Formula	Space group	Case	Theory	Remark	Result
In7AlAs8	R3m, no. 160	point defect Va_As^{0} (site 4 of 8), vs. pure elements, 48 atoms/cell	LDA	doubtful: it includes the strain energy of another functional's geometry	formation energy E_f 2.73 eV
Ga6AsP4Sb	P1, no. 1	-	GFN1-xTB (tight binding)	-	Ga6P5Sb–Ga6As5Sb mixing energy (Cm endmembers as reference) -5.432 meV per atom
ZrTiSi	I4/mmm	(001) surface, 14.7 Å film	HSE	-	vacuum work function 3.30 eV
FrCuO2	Cmcm, no. 63	(100)-oriented surface, 5.5 Å thick layer	r²SCAN	-	computed lowest direct bandgap 1.653 eV
NbRuRhAl	P4mm, no. 99	(110)-oriented surface, 8.5 Å thick layer	rVV10	-	electronic DOS in a window of about ±0.2 eV centered on the Fermi energy 0.598 states/eV per atom
LaZnNiGe2	I-4m2, no. 119	-	PET-OMat-S (machine-learned potential)	-	formation energy per atom -0.61 eV per atom
CsNiI3	P6_3/mmc, no. 194	(10-10)-oriented surface, 13.7 Å thick layer	HSE	not the ground state	highest spin magnetic moment among all atomic sites 1.565 μ_B
ZrTa3V8	P3m1	neutral V vacancy (site 3 of 4), 36-atom cell	r²SCAN	-	electronic DOS in a window of about ±0.4 eV centered on the Fermi energy 1.115 states/eV per atom
D022 titanium trialuminide	-	point defect Au_Al (site 1 of 2), 1-in-27 replacement	BEEF-vdW	doubtful: it includes the strain energy of another functional's geometry	substitution energy 0.85 eV
Zr3Ti2S10	C2/m, no. 12	2D sheet, 1 layer thick	MS1	doubtful: it includes the strain energy of another functional's geometry	formation energy per atom -1.54 eV per atom
Pb2SeTe	C2/m, no. 12	(010)-oriented surface, 4.4 Å thick layer	GGA-PBEsol	-	surface formation energy 0.25 J/m^2
TlAsSe3	P2_1, no. 4	-	HSE	-	computed band gap Eg 1.27 eV
TlFeBr3	Pnma, no. 62	(001)-oriented surface, 7.5 Å thick layer	optPBE-vdW	-	conduction band minimum below the vacuum level 4.51 eV
Ti3PtC2	P63/mmc	neutral C vacancy, 48-atom cell	r²SCAN	-	electronic DOS in a window of about ±0.4 eV centered on the Fermi energy 0.541 states/eV per atom
KAs4O6Br	P6/mmm, no. 191	point defect K_i^{0}, vs. pure elements, 36 atoms/cell	MACE-MPA-0+D3(BJ) (machine-learned potential)	-	formation energy E_f -1.42 eV
LaCoN3	P-1, no. 2	(100)-oriented surface, 8.1 Å thick layer	HSE	-	conduction band minimum below the vacuum level 1.80 eV
BaCoF6	R-3m, no. 166	(11-20)-oriented surface, 10.9 Å thick layer	r²SCAN	-	net magnetic moment μ 0.62 μ_B/atom
CdGa4Bi4S	R3m	-	r²SCAN	-	formation energy per atom -0.16 eV per atom
kotulskite (PdTe)	P63/mmc	W substituting for Pd, 1 in 16	AM05	-	electronic DOS in a window of about ±0.4 eV centered on the Fermi energy 0.599 states/eV per atom
ScInAl2N4	P3m1, no. 156	(11-20)-oriented surface, 6.6 Å thick layer	HSEsol	-	conduction band minimum below the vacuum level 2.96 eV
AgCu3Al2	P3m1, no. 156	(11-20)-oriented surface, 8.2 Å thick layer	HSE	-	electronic DOS in a window of about ±0.2 eV centered on the Fermi energy 0.239 states/eV per atom
Ba6GaSb2	P31m, no. 157	point defect Va_Sb^{0}, 27-atom host supercell	GGA-PBEsol	-	electronic DOS in a window of about ±0.4 eV centered on the Fermi energy 1.026 states/eV per atom
BaCuAlSi2	I-4m2	(100) surface, 6.5 Å film	HSE	-	vacuum work function 3.73 eV
TaMo	P4/nmm	(100) surface, 8.0 Å film	HSE	doubtful: it includes the strain energy of another functional's geometry	surface formation energy 3.54 J/m^2
In2Ga2STe5	Cm, no. 8	-	HSE	-	volume per atom 33.1 Å^3/atom
Ti2As	Pnma, no. 62	point defect Sn_As, 1-in-8 replacement	r²SCAN	-	electronic DOS in a window of about ±0.4 eV centered on the Fermi energy 0.824 states/eV per atom
Cs2TcCl4I2	I4/mmm	-	LDA	-	electronic DOS in a window of about ±0.4 eV centered on the Fermi energy 0.874 states/eV per atom
Pd14AuBi	P4/mmm, no. 123	point defect Au_Pd^{0} (site 4 of 5), 32-atom host supercell	N12	-	electronic DOS in a window of about ±0.4 eV centered on the Fermi energy 1.345 states/eV per atom
Ni3Si4	C2/m, no. 12	-	r²SCAN	-	a-axis lattice constant 10.78 Å; unit-cell edge length b 3.612 Å; unit-cell edge length c 4.638 Å; density 5.477 g/cm³; avg. NN distance rNN 2.305 Å; lattice angle β of the conventional cell 104.3 degrees
Cu2HgGeSe2Te2	Fmm2, no. 42	(110)-oriented surface, 6.0 Å thick layer	HSE12	-	conduction band minimum below the vacuum level 4.37 eV
Zr2Ta3Ir	P6_3/mmc, no. 194	-	TASK	-	electronic DOS in a window of about ±0.4 eV centered on the Fermi energy 0.570 states/eV per atom
Mg3Nb6O11	P-3m1, no. 164	point defect Ge_Mg (6-fold site), 1-in-6 replacement	LDA	doubtful: it includes the strain energy of another functional's geometry	substitution energy 4.55 eV